Computed values

YTaO4 (space group P-4m2) | DFT-PBE (remark: doubtful) | electron effective mass m*: 0.70 m0
Se2W, 2D sheet | PET-OMAD-S (machine-learned potential) | ΔH_f: -0.5 eV per atom
Ge2InS5Sb, 2D sheet | DFT-PBE (remark: doubtful) | VBM depth below vacuum: 5.5 eV
Cl2InTe2Y, 2D sheet, ε_biax = +1.2% in plane | revPBE (remark: doubtful) | conduction band minimum below the vacuum level: 3.9 eV